Calculated properties

r2SCAN gives TiHfN in #31 a L* (CIELAB colour) of 75, a CIELAB red-green coordinate a* of 0.00, a CIE b* of -1 and a chroma in the CIE L*a*b* colour space of 1.